Simulation summary

amorphous oxide with a metal composition of In:Ga:Zn = 1:3:6, O atom (neighbours Ga at 1.87 Å (which has 4 O), Zn at 1.97 Å (4 O), Zn at 1.97 Å (4 O), Zn at 2.25 Å (5 O)), melt-quench model no. 2, without defects, 1 eV smearing, energy calibration from the experimental ZnO peak position by LAK with a full core hole on r2SCAN geometries (remark: such values missed their lab check; a learned potential made the glass) => onset of the O K-edge absorption (where the cross-section reaches 0.25 Mb) 532.19 eV, centroid of the O K-edge absorption (over 528 to 548 eV) 538.59 eV, peak energy of the O K-edge absorption (1st of 3 peaks) 535.0 eV, peak energy of the O K-edge absorption (2nd of 3 peaks) 537.2 eV, peak energy of the O K-edge absorption (3rd of 3 peaks) 541.8 eV
ionizing collision of an electron with a free ScI molecule yielding Sc + I⁺ + 2e by r2SCAN-D4//ωB97X-D3(BJ) (remark: not checked against measurements; includes a large, rough spin-orbit shift; a ground state's spin is unsure) => thermochemical threshold energy at 0 K 13.94 eV
non-crystalline SiO2 with 4.1 surface OH groups per square nanometer, HfCl4 adsorbed on a full inhibitor layer of dichlorodimethylsilane (bound by SiMe2Cl2 + H* → SiC2H6Cl* + HCl; 2.8 per nm²), less one molecule per cell,, A = 1.45 nm² per cell by ωB97M-V//r2SCAN+rVV10 (remark: not checked against measurements; one patch of a glass that a learned potential made; the slab has a lower form) => molecular adsorption energy (negative if bound) -1.01 eV
gas-phase reaction CH3C(O)CHO → OCHCO + CH3 by RPBE//PBE0-D3(BJ) (remark: not checked against measurements) => reaction enthalpy at 298 K 285.8 kJ/mol
OH⁻ formation via Sn atom loss upon electron attachment to gas-phase Sn(OH) by B2GP-PLYP-D3(BJ)//ωB97X-D3(BJ) (remark: not checked against measurements; an atom's spin-orbit lowering may be too small) => thermochemical threshold energy at 0 K 1.99 eV
a-InGaZnO4 obtained at a quenching rate of 270 K ps⁻¹, Ga atom (bonded to 5 O; 2.60 Å from the defect) at interstitial H (charge +1; as a hydroxyl; nearest metals Ga at 2.3 Å, Zn at 2.5 Å, Zn at 2.6 Å, Ga at 2.6 Å and Zn at 2.8 Å) by DFT (r2SCAN) (remark: not checked against measurements; a learned potential made the glass; includes a lasting rearrangement of the glass; without the cell's charged background, about 0.2 eV higher per unit of positive charge; with the core hole its sign may differ) => initial-state Ga 1s binding-energy shift (relative to its element's mean in the defect-free film) -0.22 eV, initial-state Ga 1s binding-energy shift (relative to the same atom without the defect) 0.22 eV
hydrogenated a-SiCN containing 39 atom % H (Si36N22C28H54 supercell), reaction Si-N + HBr → Si-Br + H-N of one molecule with one Si-N bond, one site selected for a low-lying product, d(Si–N) = 1.79 Å, ∠Si–N–Si = 112° and 127° involving this bond, attacked Si with 4 N neighbors, leaving N with 3 Si by rev-vdW-DF2 on r2SCAN+rVV10 geometries (remark: not checked against measurements; the glass is a bond-switching model) => energy of the molecule beside the bond before it reacts (relative to the free gas and the empty glass) -0.36 eV
reactant complex of the gas-phase oxidative addition Ru(dmbd)(CO)2 + CH3CH2I → Ru(C2H5)(dmbd)I(CO)2, singlet; dmbd: 2,3-dimethylbutadiene by PBE0-D3(BJ)//ωB97X-D3(BJ) (remark: not checked against measurements) => enthalpy at 298 K relative to the separated reactants -91.1 kJ/mol
m-ZrO2 (space group P21/c) with substitutional Y at 6.25% and Ce at 3.12% of cation sites plus charge-compensating vacancies at 1.56% of O sites, zero external stress, random alloy modelled by one Zr29Y2CeO63 SQS by DFT (LDA) => shortest edge of the pseudocubic cell 5.114 Å, middle edge of the pseudocubic cell 5.195 Å, longest edge of the pseudocubic cell 5.258 Å
Ti(OiPr)4 adsorbed on bare anatase TiO2(101), coverage 0.52 per nm², reacted: split into TiC9H21O3 (on O and Ti) and C3H7O (on Ti), 1 Ti-O bond opened by ωB97M-V//r2SCAN+rVV10 (remark: not checked against measurements; other products may be lower) => reactive adsorption energy from the gas (negative if exothermic) -3.20 eV
ZrO2:La (Pca2₁, La on 6.25% of cation sites, 1.56% of O sites vacant for charge balance), dopants filling adjacent (010) cation planes in turn, stress-free Zr30La2O63 cell, monodomain, 1 = long axis, 3 = polarization direction with fluorite as the nonpolar reference by DFT (LDA) (remark: not checked against measurements) => piezoelectric constant d33 -4.9 pm/V, piezoelectric constant d31 -1.0 pm/V, piezoelectric constant d32 -1.8 pm/V, piezoelectric constant d15 -3.1 pm/V, piezoelectric constant d24 9.9 pm/V, piezoelectric constant d33,f of a clamped film (along c) -5.95 pm/V
ZrO2:Dy (Pca2₁, 12.5% cation-site substitution, 3.12% of O sites vacant for charge balance), zero external stress, random alloy modelled by one Zr28Dy4O62 SQS by DFT-PBEsol (remark: not checked against measurements; a more distorted form of the stress-free polar phase is lower) => mean optical permittivity 5.30
the reaction SiH3Br* → SiH3* + Br* on Si-terminated NbSi2(10-12) by r2SCAN+rVV10//rev-vdW-DF2 (remark: the same calculation in rev-vdW-DF2 missed its lab check; it probably has a faster way to split) => activation barrier from the adsorbed reactant 0.09 eV, energy of the transition state relative to the gas-phase reactant -0.94 eV
electron-impact ion-pair formation from gas-phase HNO giving NH⁺ and O⁻ by r2SCAN-D4//ωB97X-D3(BJ) (remark: not checked against measurements; a ground state's spin is unsure) => thermochemical threshold energy at 0 K 17.06 eV
reaction 2 TaBr5(g) + 11 Al(CH3)3(g) → Ta2Al(s) + 10 Al(CH3)2Br(g) + 13 CH3(g) by optB88-vdW//rev-vdW-DF2 (remark: this method missed its lab check, putting depositions too far uphill) => electronic reaction energy 18.58 eV, reaction free energy with each gas at 1 bar (200 °C) 10.68 eV, reaction free energy with each gas at 1 bar (300 °C) 9.25 eV, reaction free energy with each gas at 1 bar (400 °C) 7.84 eV
the reactant complex of the gas-phase ligand exchange Ir(acac)(CO)2 + Al(CH3)3 → Ir(CH3)(CO)2 + Al(acac)(CH3)2, singlet; acac: acetylacetonate by ωB97X-D3(BJ) => entropy at 298 K and 1 bar relative to the separated reactants -178.9 J/(mol K), total Hirshfeld charge on the first reactant's atoms 0.32 e
amorphous In-Ga oxide (In:Ga = 2:1), O atom (bonded to 2 In and 2 Ga; to 3 In and 1 Ga without the defect; 2.69 Å from the defect) at interstitial H (charge +1; as a hydroxyl; nearest metals Ga at 2.3 Å, Ga at 2.5 Å, In at 2.7 Å, In at 3.1 Å and In at 3.3 Å) by HSE06 on r2SCAN geometries (remark: such values missed their lab check; a learned potential made the glass; includes a lasting rearrangement of the glass) => quadrupole coupling C_Q of ¹⁷O -1.83 MHz
2H-WS2:N (P63/mmc, 6.25% S-site substitution, [N] = 2.3×10²¹ cm⁻³), layered bulk crystal, periodic neutral dopants, pristine r2SCAN+rVV10 cell, no SOC by r2SCAN on r2SCAN+rVV10 geometries (remark: not checked against measurements) => theoretical band gap of the undoped host 1.149 eV
OH-terminated m-ZrO2(-111) (4.5 bridging OH nm⁻²), Cl atom (in Cl2HSi; bonded to Si) of reacted SiHCl3 (split into Cl2HSi (on O and Zr) and Cl (on Zr)), coverage = 0.75/nm2 by r2SCAN+rVV10 (remark: other products may be lower) => bond length Cl-Si 2.15 Å, height above the adsorbate-free surface's top heavy atom 3.1 Å
gaseous Co(SiCl3)(CO)4, name: tetracarbonyl(trichlorosilyl)cobalt by binary-encounter-Bethe (BEB) theory on Hartree-Fock orbitals with an ωB97M-V threshold (remark: not checked against measurements; its ionization threshold is unsure; Hartree-Fock's electronic state may differ from DFT's) => total electron-impact ionization cross section at 70 eV 22.4 Å², total electron-impact ionization cross section at 100 eV 22.8 Å², total electron-impact ionization cross section at 200 eV 19.4 Å², total electron-impact ionization cross section at 500 eV 12.1 Å², total electron-impact ionization cross section at 1000 eV 7.56 Å²
bare Mo(110), C atom (bonded to 3 H and C; one of 3 alike) of intact adsorbed NEt3, coverage 0.89 per nm² by r2SCAN on r2SCAN+rVV10 geometries (remark: the hole is probably overscreened in this small cell; a charge-transfer final state, so the main line may lie higher) => Bader charge of C (with the core hole, counting its charge) -1.11 e, adsorbate's gain of Bader electrons with the core hole (which overstates the charge transfer) 0.44
dissociation of adsorbed C2H2 into 2 adsorbed CH on the Si-terminated Mo3Si(110) surface by rev-vdW-DF2 (remark: this method missed its lab check) => activation barrier from the adsorbed reactant 0.96 eV, energy of the transition state relative to the gas-phase reactant -1.34 eV
Hf0.5Zr0.5O2:Ba (Pca2₁, 3.12% cation-site substitution, 1.56% of O sites vacant for charge balance), (111) film, +3% biaxial strain, Zr16Hf15BaO63 SQS cell, single domain, axis 1 = long axis, axis 3 ∥ P (fluorite reference) by DFT (LDA) (remark: not checked against measurements; functionals disagree widely) => piezoelectric constant d33,f of a clamped film (along its normal) 0.38 pm/V
Ni/Si-terminated NiSi(111) with adsorbed SiHCl3 by rev-vdW-DF2 => longest Cl-Si bond length within the adsorbate 2.05 Å, Si-H bond length within the adsorbate 1.48 Å
hydrogenated a-SiCN containing 21 atom % H (Si46N32C26H28 supercell), reaction Si-C + H2O → Si-OH + H-C of one molecule with one Si-C bond, at one 1.92 Å bond picked for a low transition state, with the attacked Si bonded to 1 H, 1 N and 2 C, and the leaving C to 1 H and 3 Si at angles of 97°, 112° and 133° to the bond by r2SCAN on r2SCAN+rVV10 geometries (remark: not checked against measurements; the glass is a bond-switching model; this glass's gap and easiest reactions may be those of defects) => energy of the molecule beside the bond before it reacts (relative to the free gas and the empty glass) -0.31 eV
reaction Mo((CH3)3CNH2)((CH3)3CN)N* → Mo((CH3)3CN)N* + (CH3)3CNH2* on Mo/N-terminated β-Mo2N(001) by optB88-vdW//rev-vdW-DF2 (remark: the same calculation in rev-vdW-DF2 missed its lab check) => activation barrier from the adsorbed reactant 1.04 eV
bare Si(111), with adatoms and rest atoms (2×2), surface Si atom (bonded to 4 Si; level with the surface's top heavy atom; one of 3 alike) by PBEsol ΔSCF on r2SCAN+rVV10 geometries (remark: the real surface's full reconstruction is left out) => core-level Si 2p3/2 binding energy (from the vacuum level, calibrated to one measured line) 104.69 eV, core-level Si 2p3/2 binding-energy shift (relative to the substrate's own line) 0.46 eV
reaction Pt(cod)* → Pt* + cod* on Si-terminated PtSi(011) (axes b < a < c), cod: 1,5-cyclooctadiene by harmonic transition-state theory on rev-vdW-DF2 (remark: this method missed its lab check on barriers; the saddle has no imaginary mode on a rigid slab) => log10 of the forward rate constant in s⁻¹ (200 °C) -5.0, log10 of the forward rate constant in s⁻¹ (300 °C) -1.9, log10 of the forward rate constant in s⁻¹ (400 °C) 0.2, log10 of the backward rate constant in s⁻¹ (300 °C, per site at unit coverages) 2.6
4H-carborundum (P63mc), hydrogen–vacancy complex (H(i)–Va(Si)), 4H polytype, charge 0, spin 3/2, on the hexagonal site of Si, about C3v symmetry, nucleus: Si with 4 C at 1.85 to 1.89 Å, 1.85 Å from the atom with the most spin, mean of 3 alike by PBEsol on HSE06 geometries (remark: a state with opposed spins is lower; not HSE06's ground state; the isotropic part lacks core polarization) => isotropic ²⁹Si hyperfine coupling a 8.02 MHz, axial ²⁹Si hyperfine coupling b (A∥ = a + 2b) 0.07 MHz
free pair of neutral helium and technetium atoms, zero of energy at infinitely separated atoms, lowest electronic state obtained by scalar-relativistic MP2 (remark: not checked against measurements) => interaction energy (0.7 Å apart) 69.96 eV, interaction energy (0.8 Å apart) 43.10 eV, interaction energy (0.9 Å apart) 27.06 eV, interaction energy (1 Å apart) 17.10 eV, interaction energy (1.1 Å apart) 10.87 eV, interaction energy (1.2 Å apart) 7.015 eV
hydroxylated monoclinic HfO2(-111), with 2.3 terminal OH and 2.3 bridging OH per nm², surface O atom (bonded to H and 2 Hf; 0.3 Å below the adsorbate-free surface's top heavy atom) beside the adsorbed product of the step O-H* + Ru(EtCp)2 → O-Ru(EtCp)* + EtCpH, coverage 0.76 per nm² by HSE06 ΔSCF on r2SCAN+rVV10 geometries (remark: its lab check passed, but had no case like this; the product may have lower forms) => core-level O 1s binding energy (from the vacuum level of the adsorbate-free surface, calibrated to one measured line) 536.30 eV, core-level O 1s binding-energy shift (relative to the substrate's own line) 1.11 eV
orthorhombic titanium monosilicide (TiSi) (Pnma), V_Ti-V_Si divacancy by DFT-PBEsol (remark: the same calculation in r2SCAN missed its lab check on diffusion in compounds) => migration barrier (along a) 1.75 eV, activation energy of diffusion, formation plus migration (along a, stoichiometric crystal at 300 °C) 5.74 eV, migration barrier (along b) 1.24 eV, activation energy of diffusion, formation plus migration (along b, stoichiometric crystal at 300 °C) 5.23 eV, migration barrier (along c) 1.88 eV, activation energy of diffusion, formation plus migration (along c, stoichiometric crystal at 300 °C) 5.87 eV